According to r2SCAN+rVV10, NiAu3 (P4/mmm) (-3% biaxial strain parallel to (001)) has a density of states within about 0.2 eV of the Fermi energy of 0.574 states/eV per atom, an average electron speed at the Fermi level of 5.431 10⁵ m/s, a strain energy of 6.142 meV atom⁻¹ and a half-trace of the in-plane stress tensor (compression negative) of -1.912 GPa.
At the HSE12s level, TaVPt6 (Cmmm) (+1.6% biaxial strain parallel to (001)) shows a density of states within about 0.2 eV of the Fermi energy of 0.438 states/eV per atom, an electron spin polarization in an energy window around E_F of 16.31 %, a largest single-site spin moment (m_max) of 1.914 μB, a strain energy of 42.99 meV atom⁻¹ and a half-trace of the in-plane stress tensor (compression negative) of 7.343 GPa.
At the r2SCAN+D3(BJ)-ATM level, TaWMoP3 (R3) shows a density of states within about 0.2 eV of the Fermi energy of 0.471 states/eV per atom.
According to r²SCAN, Ag4Si (Cmmm) (on the lattice of Pd4Si) has a density of states within about 0.2 eV of the Fermi energy of 0.289 states/eV per atom, a polarization-averaged intraband plasma energy of 7.905 eV and a (ρλ)_avg over directions of 9.163 10⁻¹⁶ Ω m².
At the GGA-PBEsol level, rock-salt TiC (Fm-3m) (under uniaxial strain of +0.75% in the [001] direction) shows a density of states within about 0.2 eV of the Fermi energy of 0.149 states/eV per atom, a polarization-averaged intraband plasma energy of 3.570 eV, an intraband plasma frequency ω_p (E ∥ ab) of 3.565 eV, a c-axis unscreened plasma energy of 3.580 eV, a (ρλ)_avg over directions of 23.91 10⁻¹⁶ Ω m² and a ρλ perpendicular to the c-axis of 24.05 10⁻¹⁶ Ω m².
At the HISS+SOC level, La3CdAl3Ge2 (P-62m) shows a density of states within about 0.2 eV of the Fermi energy of 0.259 states/eV per atom.
According to WC, Hf2GeN (P63/mmc) (+1.2% biaxial strain parallel to (0001)) has a density of states within about 0.2 eV of the Fermi energy of 0.380 states/eV per atom.
According to r²SCAN, Nb2V3Al (R-3m) (+1.2% biaxial strain parallel to (11-20)) has a density of states within about 0.2 eV of the Fermi energy of 0.996 states/eV per atom, a strain energy of 3.358 meV atom⁻¹ and a half-trace of the in-plane stress tensor (compression negative) of 2.874 GPa.
At the GGA-PBEsol level, WAu5 (R32) (remark: doubtful: the cells may be in different spin or electronic states, so their differences needn't come from the stated change) shows a density of states within about 0.2 eV of the Fermi energy of 0.909 states/eV per atom, a polarization-averaged intraband plasma energy of 2.940 eV, an intraband plasma frequency ω_p (E ∥ ab) of 2.606 eV, a c-axis unscreened plasma energy of 3.514 eV, a (ρλ)_avg over directions of 14.81 10⁻¹⁶ Ω m² and a ρλ perpendicular to the c-axis of 19.03 10⁻¹⁶ Ω m².
According to LDA, AlB2-type VB2 (shear strain of +1.5% between the [0001] and [1-100] directions) has a density of states within about 0.2 eV of the Fermi energy of 0.390 states/eV per atom, an average electron speed at the Fermi level of 5.036 10⁵ m/s, a strain energy of 1.329 meV atom⁻¹ and a shear stress τ of 3.779 GPa.
At the r2SCAN+SOC level, Sc3P2Se (Immm) (on the lattice of Sc3As2Se) shows a density of states within about 0.2 eV of the Fermi energy of 0.320 states/eV per atom.
At the r2SCAN+SOC level, VRuRhPt (Pmmm) shows a density of states within about 0.2 eV of the Fermi energy of 0.538 states/eV per atom and an average electron speed at the Fermi level of 4.890 10⁵ m/s.
At the LDA level, Hf2SSe2Te (P3m1) shows a density of states within about 0.2 eV of the Fermi energy of 0.203 states/eV per atom.
According to LDA, Sn3S3Se2Te (P3m1) has a density of states within about 0.2 eV of the Fermi energy of 0.399 states/eV per atom.
According to GGA-PBEsol, Hf2Zr2O (P4/mmm) has a density of states within about 0.2 eV of the Fermi energy of 0.690 states/eV per atom, a Hill shear modulus of 73.86 GPa, a Young's modulus (Voigt–Reuss–Hill average) of 188.6 GPa, a c11 of 213.9 GPa, a c12 of 110.4 GPa and a c13 of 99.27 GPa.
At the HSE level, HfSnSi2CGe3 (Cm) shows a density of states within about 0.2 eV of the Fermi energy of 0.073 states/eV per atom.
According to HSE, ZnMg (R-3m) has a density of states within about 0.2 eV of the Fermi energy of 0.344 states/eV per atom.
According to GGA-PBEsol, Ti3Co (Immm) has a density of states within about 0.2 eV of the Fermi energy of 1.188 states/eV per atom and an average electron speed at the Fermi level of 2.430 10⁵ m/s.
At the r2SCAN+D3(BJ) level, Mo2VC2 (R-3m) shows a density of states within about 0.2 eV of the Fermi energy of 0.520 states/eV per atom.
According to r2SCAN+rVV10, Zr2Al (I4/mcm) (cell parameters taken from Zr2Si) has a density of states within about 0.2 eV of the Fermi energy of 0.926 states/eV per atom.
According to GGA-PBEsol, Zn2In (Pmmn) has a density of states within about 0.2 eV of the Fermi energy of 0.353 states/eV per atom, a polarization-averaged intraband plasma energy of 9.514 eV and a (ρλ)_avg over directions of 7.541 10⁻¹⁶ Ω m².
According to r²SCAN, Sr2SnGaSi (Pm) has a density of states within about 0.2 eV of the Fermi energy of 0.394 states/eV per atom.
According to GGA-PBEsol, SrRuNiSi2 (I-4m2) has a density of states within about 0.2 eV of the Fermi energy of 0.392 states/eV per atom, a Hill shear modulus of 70.91 GPa, a Young's modulus (Voigt–Reuss–Hill average) of 171.3 GPa, a c11 of 214.7 GPa, a c12 of 86.80 GPa and a c13 of 60.65 GPa.
According to MS1, MnSn (P213) (on the lattice of MnGe) has a density of states within about 0.2 eV of the Fermi energy of 0.367 states/eV per atom, an electron spin polarization in an energy window around E_F of -49.23 % and a largest single-site spin moment (m_max) of 2.279 μB.
According to r2SCAN+SOC, VNb5N3 (Cm) has a density of states within about 0.2 eV of the Fermi energy of 0.421 states/eV per atom.
According to TPSS, Hf4N (Cmmm) has a density of states within about 0.2 eV of the Fermi energy of 0.474 states/eV per atom.
According to OFR2, Ta2AuAl (P4/mmm) has a density of states within about 0.2 eV of the Fermi energy of 0.528 states/eV per atom and an average electron speed at the Fermi level of 4.142 10⁵ m/s.
According to TPSS, MoGeSi (I4mm) has a density of states within about 0.2 eV of the Fermi energy of 0.120 states/eV per atom.
At the r2SCAN+D4 level, In2GaAlSb4 (P3m1) shows a density of states within about 0.2 eV of the Fermi energy of 0.022 states/eV per atom.
According to LAK, SrTiPd2Al (I-4m2) has a density of states within about 0.2 eV of the Fermi energy of 1.133 states/eV per atom.
According to AM05, CrIn4 (Im-3m) has a density of states within about 0.2 eV of the Fermi energy of 0.181 states/eV per atom.
At the GGA-PBEsol level, Ge2Sn (P4/nmm) shows a density of states within about 0.2 eV of the Fermi energy of 0.489 states/eV per atom, a polarization-averaged intraband plasma energy of 8.657 eV, an intraband plasma frequency ω_p (E ∥ ab) of 8.460 eV, a c-axis unscreened plasma energy of 9.039 eV, a (ρλ)_avg over directions of 7.790 10⁻¹⁶ Ω m² and a ρλ perpendicular to the c-axis of 8.090 10⁻¹⁶ Ω m².